the reactant complex of the gas-phase abstraction Rh(Me-amd)(CO)2 + Cl → Rh(CH3NC(CH2)NCH3)(CO)2 + HCl, doublet; Me-amd: N,N'-dimethylacetamidinate
functional: PBE0-D3(BJ)//ωB97X-D3(BJ)
remark: not checked against measurements
ΔH_298 with respect to the isolated reactants: -177.3 kJ mol⁻¹

Si₂Ge≡Ge• centre near the SiO2/relaxed Si0.5Ge0.5(001) interface, 0.5 Å into the Si0.5Ge0.5 from interface 2, total charge +1, reaction: Ge-H + H in a bond of the channel → bare Ge + H2
functional: r2SCAN
remark: one path at one site in one model; the reactants have a lower arrangement; the same calculation in HSE06 missed its lab check
activation barrier in the forward direction: 1.32 eV
reaction energy ΔE_r (E_FS − E_IS): 0.75 eV

otherwise clean GaAs(001)-β2(2×4) surface, reaction H2(g) + CH3* → H* + CH4(g) (exchange with a surface group; the molecule's H atom bonds to the surface group's C atom, and the rest of the molecule stays on the surface) at a surface Ga atom at the trench's edge, a neighbouring As bears H, 2.55 nm² cell
functional: ωB97M-V//r2SCAN+rVV10
remark: not checked against measurements
activation barrier from the adsorbed state: 1.75 eV
transition-state energy relative to the separated reactants: 1.62 eV
energy barrier of the reverse surface reaction, from adsorbed products: 1.67 eV
max(E_j − E_i) over all states i and later states j of the reaction path, including the desorbed state: 1.75 eV

hexagonal SiC (carborundum) (#186), C on Si's site at the Si core of the basal 90° Shockley partial, 4H polytype, Burgers vector 1/3⟨1-100⟩, line along ⟨11-20⟩, glide plane (0001), core structure: glide set, with the single-period reconstruction, one defect per 12.3 Å of line
functional: HSE06 on r2SCAN geometries
remark: the same calculation in r2SCAN missed its lab check in Si
E_b to the dislocation (E_b > 0 attractive), E_F − E_VBM = 0.76 eV: 2.21 eV
E_b to the dislocation (E_b > 0 attractive), E_F − E_VBM = 2.61 eV: 1.27 eV

Rh(CH2CHCH2)3 + CH3CH2OH → Rh(CH2CHCH2)2(CH3CH2O) + CH3CHCH2 (gas-phase protonolysis)
functional: ωB97X-D3(BJ)
ΔS of reaction at 1 bar and 298 K: 17.3 J/(mol K)
zero-point energy correction to the reaction enthalpy: -4.8 kJ mol⁻¹

amorphous InGaZnO_x (In/Ga/Zn molar ratio 1/1/2), In atom (with a share of the trapped electrons; neighbours O at 2.15, 2.15, 2.22 and 2.31 Å; H at 2.37 Å; nearest metal Ga at 2.74 Å; 2.03 Å from the defect) at an O vacancy holding one H (charge -1; as H on metal; the missing O was bonded to 1 In, 1 Ga and 2 Zn; nearest metals In at 2.0 Å, Zn at 2.0 Å, Zn at 2.1 Å, Ga at 2.2 Å and Zn at 3.4 Å)
functional: HSE06 ΔSCF on r2SCAN geometries
remark: not checked against measurements; a learned potential made the glass; metals trap two of the electrons, and in HSE06 such forms are almost never as stable as charge +1; without the cell's charged background, about 0.2 eV higher per unit of positive charge
XPS chemical shift ΔE_b of the In 3d level relative to its mean in the defect-free film: -0.29 eV

initially clean Si(100)-p(2×2) (asymmetric dimers) with 6.8 HBr/nm² added, recoil ejection of H from the surface, kick along the outward normal to the H atom, which has 1 H-Si bond to the surface and lies 1.61 Å below the highest atom, 1.18 nm² cell at 0 K, one trajectory after a recoil of 4.032 eV
functional: r2SCAN molecular dynamics
ΔE_pot at 1.96 fs: 0.28 eV
ΔE_pot at 4.07 fs: 1.15 eV
ΔE_pot at 6.18 fs: 2.31 eV
ΔE_pot at 9.93 fs: 3.33 eV
ΔE_pot at 16.17 fs: 3.64 eV
ΔE_pot at 24.35 fs: 3.68 eV

Co(CO)4* on Si-terminated CoSi2(111) precovered by CH3* at 5.4 nm⁻², 1.12 nm² cell
functional: rev-vdW-DF2
remark: the surface itself rearranges
minimum bond length from adsorbed-species cobalt to surface silicon: 2.49 angstrom
d_min(Co_ads-Co_surf): 2.70 angstrom
minimum bond length from adsorbed-species carbon to surface cobalt: 1.80 angstrom
minimum bond length from adsorbed-species carbon to surface silicon: 2.16 angstrom
minimum bond length from adsorbed-species oxygen to surface silicon: 1.85 angstrom
longest cobalt-carbon bond length in the adsorbate: 1.87 angstrom

hexagonal Hf (hafnium metal) (#194), Zr diffusion by exchange with a vacancy, on Hf's site, paired with a vacancy of Hf
functional: PBEsol on r2SCAN geometries
remark: the same calculation in r2SCAN missed its lab check on differences between solutes
activation energy of diffusion with equilibrium vacancies: 3.24 eV
Q at fixed vacancy concentration: 0.89 eV

interstitial H in amorphous In-Sn-Zn oxide (In:Sn:Zn = 4:1:1), 150-atom sample no. 1, Fermi level at the conduction band minimum, against ½H2
functional: HSE06
remark: a learned potential made the glass; the activation energy is too high, to judge by measurements on In-Ga-Zn oxides
formation plus migration energy for long-range diffusion, from the lowest-energy site, charge state +1: -0.15 eV

tetragonal ZrO2 (zirconium(IV) oxide) (#137), Ag at the Zr position (Ag_Zr)
functional: r2SCAN
minimum Ag–O interatomic distance in charge state +1: 1.94 angstrom
off-centre displacement of the Ag atom at charge +1: 0.28 angstrom

shorted capacitor of polar (Pca21) ZrO2 (001) on Ti-ended TiN(111) and under Mo(110), 8 cation planes thick, rock-salt TiN and bcc Mo strained to fit the film, abrupt single-domain model, polarization counted from cubic fluorite
functional: TASK on r2SCAN+rVV10 geometries
remark: not checked against measurements; a band edge is near the Fermi level in r2SCAN+rVV10, so carriers may spill into the film; electrons in the film probably pin an interface's barrier; such voltages were far off in lab checks, mostly with the wrong sign
built-in voltage V_bi (top minus bottom electron barrier, D = 0): 1.12 V

polar o-HfO2 co-doped on the cation sublattice with Si (3.12%) and Ce (3.12%), stress-free, one quasi-random Hf30SiCeO64 cell
functional: r2SCAN+rVV10
cell volume normalized per cation site: 33.22 Å^3
mean polar off-site displacement of the anion sublattice from fluorite: 0.259 angstrom

low quartz (silicon(IV) oxide), P–O defect pair (P_Si–O_i), net spin 0 μB at charge +1 and 1 μB at charge 0, in a metastable form at charge 0
functional: r2SCAN + one-dimensional multiphonon theory with HSE06 coupling
remark: one vibration describes it poorly; such values missed their lab check badly, and real capture can be far faster
direct multiphonon-emission cross section for valence-band hole capture at room temperature, q = 0: 1.2e-18 cm²

wurtzite AlN (P63mc), Li on Al's site next to Sc on Al's site, charge +1, spin 3/2, about Cs symmetry, nucleus: N with 3 Al at 1.89 to 1.92 Å and 1 Li at 2.07 Å, 3.53 Å from the atom with the most spin, mean of 2 alike
functional: r2SCAN on HSE06 geometries
remark: in a test radical the isotropic part was over 25% off the all-electron value
isotropic ¹⁴N hfcc: 12.8 MHz
¹⁴N anisotropic hyperfine constant b (A∥ = a + 2b): 10.6 MHz

ZrN(100) + 1.2 Cl/nm² (adsorbed on the bare surface), reaction Cl(g) → Cl(surface), 0.84 nm² cell
functional: RPBE//r2SCAN+rVV10
remark: not checked against measurements
average ΔE of reaction over the coverage range from zero to the present coverage: -4.23 eV

amorphous In-Ga-Zn oxide (In:Ga:Zn = 4:1:1), 19 O atoms (those within 4 Å of the defect) at an O vacancy with one H 3.7 Å away (charge -1; as H on metal; the missing O was bonded to 4 In; the metals nearest to the vacant site are Ga at 1.7 Å, In at 1.7 Å, In at 1.8 Å, In at 3.2 Å and Zn at 3.6 Å)
functional: r2SCAN
remark: not checked against measurements; a learned potential made the glass; it may ionize in a larger cell; metals trap two of the electrons, and in HSE06 such forms are almost never as stable as charge +1; without the cell's charged background, about 0.2 eV higher per unit of positive charge
average initial-state O 1s BE shift vs. the same atoms in the defect-free cell: -0.04 eV

(0001)-oriented wurtzite-type Al0.67Sc0.33N between Ru(0001) electrodes at zero bias, 8 cation planes thick, ordered alloy with zigzag chains of the rarer cation, hcp Ru strained to fit the film, abrupt single-domain model, with 2/3 N added for each outermost cation at its top interface, polarized away from the top interface
functional: RPBE on r2SCAN+rVV10 geometries
remark: not checked against measurements; includes any change in the interface's reconstruction
energy change on adding nitrogen to the stoichiometric interface from N2 at 0 K, no correction applied: 1.05 eV per N added

the reaction SiH3N(CH3)2* → N(CH3)2* + SiH3* on Ni/Si-terminated NiSi(111) precovered with 1.9 acac per nm², 1.54 nm² cell, acac: acetylacetonate
functional: rev-vdW-DF2
remark: this method missed its lab check on clean surfaces' barriers; an adsorbed state may be short-lived; no saddle, and the path may rise further
ΔE_max of the proposed path vs. adsorbed reactant: 0.56 eV

Co_Ru at the Σ7 (321)[-111] STGB in CsCl-type RuAl, 3.0 solute atoms per nm²
functional: LDA + Landauer transport
remark: the same calculation in r2SCAN missed its lab check on pure metals' clean boundaries; the functionals differ widely on the added resistance; what a magnetic solute adds depends strongly on the functional; the functionals differ on the solute's moment; may not be converged; its magnetic state is unsure
RA_doped − RA_clean: -0.21 fΩ m²
specific resistance: 0.857 fΩ m²
mean electron reflection probability: 54.0 %
Landauer–Büttiker conductance per unit area: 0.6299 ×10¹⁵ S/m²

amorphous In-Ga-Zn oxide (In:Ga:Zn = 2:1:3), O atom (bonded to 1 Ga and 3 Zn; to 4 Zn without the defect; 1.74 Å from the defect) at an O vacancy (charge +2; the missing O was bonded to 2 Ga and 1 Zn; nearest metals Ga at 1.4 Å, Zn at 2.2 Å, Ga at 2.5 Å, Zn at 2.7 Å and Zn at 2.8 Å)
functional: r2SCAN
remark: not checked against measurements; a learned potential made the glass; includes a lasting rearrangement of the glass; without the cell's charged background, about 0.2 eV higher per unit of positive charge; with the core hole its sign may differ
ΔE_B(O 1s, initial state) with respect to the pristine-film O average: 0.33 eV
initial-state O 1s core-level binding energy shift relative to the same atom in the defect-free structure: 0.46 eV

wurtzite gallium mononitride, As–Be defect pair (As_N–Be_i), charge +2, Cs symmetry, local vibrational mode: the 6th highest of 7, in a phonon gap
functional: r2SCAN
angle between the c axis and the displacement of the defect Be atom: 41 deg

one Pb atom on free-standing monolayer 1H-MoTe2 with one Te vacancy in the upper face, where it lands from above, in a periodic sheet of 62 atoms
functional: r2SCAN+rVV10
HOMO level, with the atom-side vacuum level as zero: -4.97 eV
lowest unoccupied eigenvalue aligned to the electrostatic vacuum potential on the atom's side: -4.36 eV

zinc-blende cadmium monosulfide (#216), I at the S position (I_S)
functional: r2SCAN with HSE06 band edges + a hydrogenic model with r2SCAN's band mass
remark: this method missed its lab check
ε(+1/0) − E_v: 2.08 eV
E_c − ε(+1/0): 0.03 eV
measured: CdS (P63mc): defect level below the conduction band 32.1 meV (for I, donor)

amorphous InGaZnO_x (In/Ga/Zn molar ratio 1/4/1), Zn atom (bonded to 4 O; 3.99 Å from the defect) at an O vacancy holding one H (charge +1; as H on metal; the missing O was bonded to 1 In and 2 Ga; nearest metals Ga at 2.0 Å, In at 2.1 Å, Ga at 2.2 Å, Ga at 3.1 Å and In at 3.6 Å)
functional: HSE06 on r2SCAN geometries
remark: such values missed their lab check; a learned potential made the glass
⁶⁷Zn quadrupole coupling C_Q (eQV_zz/h): 18.3 MHz

HF-mediated Si–N bond cleavage in the Si(NH2)3-NH2 cluster model of SiN_x in water, 4 further explicit waters, etchant at 1 mol/L, an alternative to the lowest path found, associative path
functional: r2SCAN-D4/SMD//B3LYP-D4
remark: this method missed its lab check; ωB97M-V's Si-N barriers are far below those from measured etch rates
overall free-energy barrier ΔG‡ (25 °C, largest climb from the reactants or any earlier minimum): 27.4 kJ mol⁻¹

reaction Rh(Cp)* → Rh(cyclo[CCHCHCHCH])* + H* on Rh(100)
functional: RPBE//rev-vdW-DF2
remark: this method puts whole depositions too far uphill; an adsorbate's ring lies on the surface, and has nearly left its metal
ΔE_rxn (species adsorbed separately): 0.63 eV

one additional Y atom in an sp²-bonded amorphous BN network, Fermi level at mid-gap
functional: r2SCAN
remark: not checked against measurements; the glass is a bond-switching model
q of the most stable charge state: 1 e

bare Pd(111) slab, Cl atom (bonded to Hf) of intact adsorbed HfCl4, coverage 0.95 per nm²
functional: r2SCAN on r2SCAN+rVV10 geometries
Bader effective charge of chlorine in the ground state: -0.59 e

amorphous In-Zn-O with In:Zn = 1:2, Zn atom (bonded to 4 O; to 5 O without the defect; 3.97 Å from the defect) at interstitial H (charge -1; as H on metal; nearest metals In at 1.8 Å, Zn at 1.9 Å, Zn at 2.1 Å, In at 2.9 Å and In at 2.9 Å)
functional: r2SCAN
remark: such values missed their lab check; a learned potential made the glass; usually not the lowest form at this charge
⁶⁷Zn quadrupole coupling C_Q (eQV_zz/h): -21.7 MHz
EFG tensor asymmetry: 0.46

MoOCl3(ads) on Cl-precovered Mo(110) with an Cl areal density of 8.0 × 10^14 cm⁻², 1.12 nm² cell
functional: RPBE//rev-vdW-DF2
remark: the same calculation in rev-vdW-DF2 missed its lab check on clean surfaces; the layer rearranges into a higher form than its reference, and a lower one may exist
adsorption energy E_ads (negative = bound): 1.84 eV

a shorted capacitor of polar (Pca21) Hf0.5Zr0.5O2 (111) between Ir(111) electrodes, 6 cation planes thick, ordered alloy, fcc Ir strained to fit the film, abrupt single-domain model, polarization counted from cubic fluorite, with 1 O added for each outermost cation at its top interface, at the top electrode
functional: LDA on r2SCAN+rVV10 geometries
remark: the same calculation in r2SCAN+rVV10 missed its lab check; includes any change in the interface's bonding
change in electron Schottky barrier height on polarization reversal (P away from minus toward the electrode): 0.09 eV